WTi₃Mo₂C₆(110) surface (C2/m, no. 12), 8.6 Å slab
functional: HSE06
remark: doubtful: it includes the strain energy of another functional's geometry
surface energy: 2.37 J/m²